DFT results

An F atom (bonded to W; one of 3 alike) of intact adsorbed WF6 on non-crystalline Al₂O₃ carrying 7.2 fluorine atoms per nm² of surface (θ = 0.90 nm⁻²) was studied in r²SCAN ΔSCF on r²SCAN+rVV10 geometries (remark: its lab check passed, but had no case like this; one small patch, and a learned potential made the glass; the surface is metastable, as it has a lower form; a bond of the surface opens; less sure, as electrons probably drifted into a level that the hole pulls down), where its fluorine 1s ionisation energy referred to the adsorbate-free surface's vacuum level after calibration against a single measured line equals 692.41 eV.